At the r²SCAN level, Sn substituting for Ta (site 2 of 2) in Ta3N5 [Cmcm] (1 in 18) shows a substitutional energy of 6.05 eV. At the MS-PBEl level, Ru substituting for Co in TaCo2Al [Fm-3m] (1 in 16) (remark: doubtful: it includes the strain energy of another functional's geometry) shows a substitutional energy of -0.05 eV. According to HSE06, Pd on a lattice site (Pd_Nb) in Nb (1 out of 32) (remark: doubtful: it includes the strain energy of another functional's geometry) has a substitutional energy of -0.91 eV. According to r²SCAN+rVV10+SOC, Ag replacing Mg (Ag_Mg) in BaCa2Mg2Sn2 [R-3m, rhombohedral] (1 out of 8) (remark: doubtful: it includes the strain energy of another functional's geometry) has a substitutional energy of -0.26 eV. According to r²SCAN+D3(BJ)-ATM, Ta substituting for Hf (site 2 of 3) in Hf3S4Te2 [P3m1] (1 in 12) has a substitutional energy of 2.60 eV. At the vdW-DF-C09 level, As replacing S (As_S) (site 1 of 3) in Ag2CdSiS4 [Pmn21, orthorhombic] (1 out of 16) (remark: doubtful: it includes the strain energy of another functional's geometry) shows a substitutional energy of 1.98 eV. According to r²SCAN, P replacing As (P_As) in BaCu6As2 [P4/mmm, tetragonal] (1 out of 8) has a substitutional energy of -0.17 eV. At the AM05 level, Na replacing Ca (Na_Ca) in cubic inverse perovskite Ca3GeO (1 out of 24) (remark: doubtful: it includes the strain energy of another functional's geometry) shows a substitutional energy of 0.84 eV. According to r²SCAN, As substituting for Si (site 2 of 2) in TiRu5Si4 [P4/mmm] (1 in 16) has a substitutional energy of 1.63 eV. According to LDA, Hf substituting for Ti (next to 3 Al, 12 Mn and 1 Ti) in Ti3Mn8Al [P3m1] (1 in 9) (remark: doubtful: it includes the strain energy of another functional's geometry) has a substitutional energy of 0.17 eV. At the PET-OMat-S+D3(BJ) (machine-learned potential) level, Se replacing S (Se_S) (site 1 of 6) in Na2In2SiS6 [Cc, monoclinic] (1 out of 24) shows a substitutional energy of 0.36 eV. At the PET-OMat-S+D3(BJ) (machine-learned potential) level, Cl replacing Br (Cl_Br) in AcHBrI [R3m, rhombohedral] (1 out of 7) shows a substitutional energy of -0.46 eV. At the TM level, Se replacing Sn (Se_Sn) in antiperovskite Sr3SnO (1 out of 8) (remark: doubtful: it includes the strain energy of another functional's geometry) shows a substitutional energy of -0.27 eV. According to vdW-DF2, Cd substituting for Ga (4-fold site) in Ga2Al4N3P3 [Cm] (1 in 4) (remark: doubtful: it includes the strain energy of another functional's geometry) has a substitutional energy of 1.58 eV. At the PET-MAD-S 1.6 (machine-learned potential) level, P replacing Si (P_Si) (site 2 of 5) in Ge6Si5C [Pm, monoclinic] (1 out of 10) shows a substitutional energy of 0.02 eV. At the PET-MAD-S 1.6 (machine-learned potential) level, Ga substituting for Si (next to 1 Ge and 3 Si) in Ge2Si3 [I41] (1 in 24) shows a substitutional energy of 0.08 eV.